Computed values

PbHgTe₂ (R3̄m, no. 166), at 4 GPa by optB88-vdW => DOS near EF (about ±0.2 eV) 0.355 states/eV per atom, average electron speed at the Fermi level 7.159 10⁵ m/s